Calculated properties

Y5Ni6 (Cmmm) by DFT-r2SCAN -> average Bader charge of Y 1.54 e, average Bader charge of Ni -1.29 e